Simulation summary

With DFT (r2SCAN), we obtain for N interstitial near the amorphous Al$_2$O$_3$/amorphous InGaZn$_4$O$_7$ interface (1.7 Å deep in a-InGaZn$_4$O$_7$ from interface 1, 1 Al + 2 O bonded in charge state +3, 1 O + 3 Zn bonded in charge state -1) (remark: one site in one model; shallow levels aren't counted; a more oxidized form may be more stable; its depth differs with its charge) a stable charge with the Fermi level at the VBM of amorphous InGaZn4O7 of 3 e and a stable charge with the Fermi level at the CBM of amorphous InGaZn4O7 of 2 e.
Calculations on silicon substituting for hafnium near the interface of amorphous HfO$_2$ on amorphous InGaZn$_4$O$_7$ (distance to interface 1 = 2.5 Å, in a-HfO$_2$, O coordination number 7) with HISS (remark: one site in one model; shallow levels aren't counted; includes a wider rearrangement of the stack) yield a stable charge with the Fermi level at the VBM of amorphous InGaZn4O7 of 2 e and a stable charge with the Fermi level at the CBM of amorphous InGaZn4O7 of 0.00 e.